Calculated properties

At the HSEsol level, Se4 Sn1 Tl2 Zn1 (I-4) shows a net spin moment of 0.0 Bohr magnetons per atom.
According to r²SCAN, Ba1 F4 Ra1 (R-3m) has a net spin moment of 0.0 Bohr magnetons per atom.
At the r²SCAN level, Mn2Co4SnGe (R-3m) shows a net spin moment of 1.3 Bohr magnetons per atom.
According to r²SCAN, CsBrO4 (I41/amd) has a net spin moment of 0.0 Bohr magnetons per atom.
At the r²SCAN level, Ga1 Y1 Zn1 (P-6m2) shows a net spin moment of 0.0 Bohr magnetons per atom.
At the r²SCANh level, LiBaTaSe4 (P2/m) shows a net spin moment of 0.0 Bohr magnetons per atom.
At the r²SCAN+rVV10 level, CaBe2P2 (P-3m1) shows a net spin moment of 0.0 Bohr magnetons per atom.
At the HSE06 level, BaSO3 (P21/m) shows a net spin moment of 0.0 Bohr magnetons per atom.
At the r²SCAN level, ZnCo3S4 (I-42m) shows a net spin moment of 0.0 Bohr magnetons per atom.
According to r²SCAN, B3 Co1 Mo2 Nb1 (Cmcm) has a net spin moment of 0.1 Bohr magnetons per atom.
At the r²SCAN+D4 level, pilsenite (Bi4Te3) shows a net spin moment of 0.0 Bohr magnetons per atom.
According to HSE06, Ca1 Nb2 O6 (Pbcn) has a net spin moment of 0.0 Bohr magnetons per atom.
At the r²SCAN level, YNb2Mo2Fe8 (P6/mmm) (remark: the magnetic order is undecided) shows a net spin moment of 0.0 Bohr magnetons per atom.
At the r²SCAN+rVV10 level, Cu1 I4 K1 (Cmcm) shows a net spin moment of 0.0 Bohr magnetons per atom.
At the r²SCAN+U level, Mo2 O4 Sr1 (I41/amd) shows a net spin moment of 0.0 Bohr magnetons per atom.
At the r²SCAN+rVV10 level, Ag1 Cu2 S2 Tl1 (C2/m) shows a net spin moment of 0.0 Bohr magnetons per atom.
According to PBE, B2 Ca1 (P6/mmm) has a net spin moment of 0.0 Bohr magnetons per atom.
At the r²SCAN+U level, Cl1 F2 Fe1 (P4/mmm) shows a net spin moment of 0.0 Bohr magnetons per atom.
According to r²SCAN, Al1 C1 Na1 (P63/mmc) has a net spin moment of 0.0 Bohr magnetons per atom.
At the r²SCAN+rVV10 level, AcCl2F (P63/mmc) shows a net spin moment of 0.0 Bohr magnetons per atom.
According to r²SCAN, Ge1 Hf1 V1 (P4/nmm) has a net spin moment of 0.0 Bohr magnetons per atom.
At the r²SCAN+rVV10 level, Cu4NiTiSe4 (C2) shows a net spin moment of 0.0 Bohr magnetons per atom.
At the r²SCAN level, Cs2 F6 K1 Ti1 (I4/mmm) (remark: the magnetic order is undecided) shows a net spin moment of 0.1 Bohr magnetons per atom.
According to r²SCAN, H3 Li2 Rh1 (Cmmm) has a net spin moment of 0.0 Bohr magnetons per atom.
At the r²SCAN level, Cd2 Li3 Mg1 P3 (I-4m2) shows a net spin moment of 0.0 Bohr magnetons per atom.
According to r²SCAN, K1 O8 Sc1 W2 (P-3m1) has a net spin moment of 0.0 Bohr magnetons per atom.
According to PBE, Pd1 Pt1 Si1 (P-62m) has a net spin moment of 0.0 Bohr magnetons per atom.
At the r²SCAN level, ZrMnAl (P63/mmc) shows a net spin moment of 0.0 Bohr magnetons per atom.
At the r²SCAN+rVV10 level, Au3 Te2 Tl2 (C2/m) shows a net spin moment of 0.0 Bohr magnetons per atom.
At the HSE06 level, Ba2 O6 Pb1 W1 (C2/m) shows a net spin moment of 0.0 Bohr magnetons per atom.
At the HSEsol level, Hg2MoSe2 (P-3m1) shows a net spin moment of 0.0 Bohr magnetons per atom.
At the r²SCAN level, LaFeGe3 (I4mm) shows a net spin moment of 0.2 Bohr magnetons per atom.